First-principles data

Compound, Symmetry, Theory, Voigt–Reuss–Hill shear modulus [GPa], Modulus of elasticity (Hill average) [GPa], Isotropic Poisson ratio (VRH), Aggregate compressional wave velocity VP [km/s], Transverse wave speed cT in a polycrystalline solid [km/s], Elastic Debye temperature θD [K]
Fe3Co2Pt4, C2/m, MACE-MPA-0 (machine-learned potential), 85.99, 227.0, 0.320, 4.748, 2.444, 340.9
Zn2Si2P3Sb, C2, PBEsol, 47.54, 119.2, 0.254, 5.956, 3.421, 413.2